First-principles data

sapphire (Al2O3), Ru at an interstitial site, charge -2, atom: Ru with 4 O at 2.03 to 2.62 Å and 5 Al at 2.18 to 2.62 Å, part of the defect by HSE06 ΔSCF on r2SCAN geometries (remark: such values missed their lab check, which had only other elements) → Ru 3d XPS chemical shift vs. Ru on the Al site (q = -1) -3.98 eV